Simulation summary

HSE06 on r2SCAN geometries run on Nb-substituted In2O3 (Ia-3, 6.25% of the In sublattice, dopant concentration 1.9×10²¹ cm⁻³), charge-neutral periodic doping, site bonded to 6 oxygen atoms, cell fixed to the undoped r2SCAN lattice, dopant site symmetry 2, no spin-orbit interaction (remark: not checked against measurements; another form is close in energy, and other methods may prefer it) finished: ΔE_VBM (doped − undoped, lowest sublevel, minority spin) = -0.150 eV, share of the valence-band-edge spectral weight in its lowest-energy split component (minority spin) = 21 %, ΔE_VBM (doped − undoped, 2nd-lowest sublevel, minority spin) = -0.095 eV, spectral weight of the next-to-lowest minority-spin level formed by the splitting of the top of the valence band = 60 %
LAK on r2SCAN geometries run on Si3Ge:In (P-4m2, [In] = 2.5×10²⁰ cm⁻³, 0.694% of Si sites), ordered alloy, periodic array of neutral dopants, site beside 2 Si and 2 Ge, at the undoped r2SCAN lattice, site symmetry mm2, no spin-orbit coupling (remark: not checked against measurements; another form is close in energy, and other methods may prefer it) finished: shift of the lowest VBM sublevel (doped − undoped) = -0.227 eV, VBM spectral weight (lowest split component) = 8 %, energy of the second-lowest VBM-derived level in the doped crystal relative to the undoped VBM = -0.181 eV, weight of the second-lowest split VBM level in the spectral function = 14 %, shift on doping of the third-lowest level into which the valence band edge splits = 0.091 eV, spectral weight of the third-lowest level into which the valence band edge splits = 41 %
LAK on r2SCAN geometries run on heavily aluminum-doped 4H-SiC (P6_3mc) with 1.56% carbon-site substitution (7.6×10²⁰ cm⁻³), r2SCAN cell dimensions of the dopant-free crystal, periodic neutral dopants, h site 4-fold coordinated by Si, local point group 3m, spin-orbit effects excluded (remark: not checked against measurements; another form is close in energy, and other methods may prefer it) finished: ΔE_VBM (doped − undoped, lowest sublevel, maj. spin) = -0.127 eV, spectral weight of the lowest level of the split valence band edge (majority spin) = 82 %, doping-induced shift of the second-lowest level of the split valence band edge (majority spin) = 1.110 eV, host VBM character of the second-lowest VBM-derived majority-spin level = 14 %
TASK on r2SCAN geometries run on Tl-substituted In2O3 (Ia-3, 6.25% of the In sublattice, dopant concentration 1.9×10²¹ cm⁻³), charge-neutral periodic doping, site bonded to 6 oxygen atoms, cell fixed to the undoped r2SCAN lattice, dopant site symmetry 2, no spin-orbit interaction (remark: not checked against measurements; another form is close in energy, and other methods may prefer it) finished: shift of the lowest VBM sublevel (doped − undoped) = 0.000 eV, VBM spectral weight (lowest split component) = 75 %, energy of the second-lowest VBM-derived level in the doped crystal relative to the undoped VBM = 0.093 eV, weight of the second-lowest split VBM level in the spectral function = 21 %